First-principles data

Q: What does r2SCAN give for the (11-20) facet of AuCuSn₂ (R-3, no. 148) (film 3.7 angstroms in thickness)?
A: The work function is 4.48 eV.

Task: estimate the HSE06 result for the (001) surface of Np (Pnma) (3.5 Å film).
Answer: work function 3.07 eV

Q: What does WC give for a (110) slab of MgLaNiAl (ca. 8 Å thick, in the ordered crystal's own setting, outermost Al sites occupied by Tl)?
A: The work function is 3.65 eV.

Q: What does r2SCAN+SOC give for the (10-10) facet of Ti₂Rh₃Cu (P-3m1, no. 164) (film 3.7 angstroms in thickness)?
A: The work function is 4.24 eV.

Q: What does r2SCAN give for the (001) surface of IrAg2Zn8 (Immm) (11.3 Å film)?
A: The work function is 4.10 eV.

Task: estimate the HSE06 result for the (110) facet of TaRh₂Al (P4/mmm, no. 123) (film 8.1 angstroms in thickness).
Answer: work function 4.61 eV

Q: What does r2SCAN give for the (10-11) surface of PtPd2Ge4 (R-3m) (13.5 Å film)?
A: The work function is 4.74 eV.

Task: estimate the PBEsol result for the (11-20) facet of CsMoTeO₆ (P312, no. 149) (film 8.0 angstroms in thickness).
Answer: work function 5.71 eV

Task: estimate the PBEsol result for the (001) surface of Rh2AsSb (P21/c) (5.8 Å film).
Answer: work function 4.79 eV

Task: estimate the HSE06 result for the (100) facet of MnFe₂Ni₃ (P4/nmm, no. 129) (film 10.4 angstroms in thickness).
Answer: work function 4.26 eV

Task: estimate the r2SCAN+SOC result for the (11-20) surface of Ti2InN (R3m) (7.6 Å film).
Answer: work function 3.50 eV

Task: estimate the PBEsol result for a (100) slab of Mg₂LaZn₂ (≈9-Å-thick layer, indices in the ordered crystal's lattice basis).
Answer: work function 3.38 eV

Task: estimate the HSE06 result for the (100) facet of CaRuBN (P4/nmm, no. 129) (film 7.1 angstroms in thickness).
Answer: work function 3.50 eV

Q: What does PBEsol give for the (010) facet of Na₂AuCoO₄ (Amm2, no. 38) (film 9.0 angstroms in thickness) (remark: not the ground state)?
A: The work function is 3.99 eV.

Q: What does HSE06 give for the (110) facet of W₅RuPt₄ (P4/mmm, no. 123) (film 7.7 angstroms in thickness)?
A: The work function is 4.70 eV.

Q: What does r2SCAN+SOC give for the (110) facet of IrRh₂Pt (P4/mmm, no. 123) (film 9.6 angstroms in thickness)?
A: The work function is 5.34 eV.